Calculated properties

With r²SCAN+rVV10, we obtain for an isolated slab with 12 metal-atom layers built from bulk ferroelectric Pca21 ZrO2 in the (001) orientation (P ∥ c, 2 H2O(ads) per face and 1 H⁺ transferred (+ face → − face) per 27 Å² cell) (remark: not checked against measurements) a surface energy (mean of both faces, relative to the crystal and free H2O at 0 K) of -0.19 J/m2, a formation energy relative to monoclinic P21/c bulk and gas-phase H2O at 0 K of 8.3 meV per cation and an energy of the parent bulk crystal relative to the bulk monoclinic (P21/c) phase of 34.8 meV per cation.
Calculations on a substrate-free HfO2 film 8 cation layers thick, cut parallel to the (110) plane of the monoclinic P21/c crystal (1×2 surface cell, no adsorbates) with LDA on r²SCAN+rVV10 geometries (remark: not checked against measurements) yield a surface energy (mean of both faces) of 1.72 J/m2, an excess energy over the monoclinic bulk crystal (space group P21/c) of 507.6 meV per cation and an absolute difference in E_vac between the top and bottom surfaces of 0.00 eV.
With r²SCAN+rVV10, we obtain for a substrate-free Hf0.5Zr0.5O2 film 6 cation layers thick, cut parallel to the (100) plane of the monoclinic P21/c crystal (alternating Hf and Zr planes, 2 HCl adsorbed per 27 Å² cell on each surface) (remark: not checked against measurements) a surface energy (mean of both faces, relative to the crystal and free HCl at 0 K) of -0.20 J/m2, a formation energy relative to monoclinic P21/c bulk and gas-phase HCl at 0 K of -57.4 meV per cation and an average adsorption energy E_ads per HCl molecule, referenced to the clean slab (negative if favourable) of -1.940 eV.
With LDA on r²SCAN+rVV10 geometries, we obtain for a freestanding (0001)-oriented film of wurtzite AlN (P63mc, 6 cation layers thick) (adsorption of NH2⁻ at the positive polar face and H⁺ at the opposite face, each at an areal density of 3 per 33 Å², 2×2 cell) (remark: not checked against measurements) a surface energy (mean of both faces, relative to the crystal and free NH3 at 0 K) of 0.44 J/m2, an energy relative to bulk wurtzite (P63mc) and isolated NH3 at 0 K of 76.7 meV per cation and a NH3 adsorption energy per pair of charges placed on the faces, relative to the clean slab (negative if exothermic) of -4.532 eV.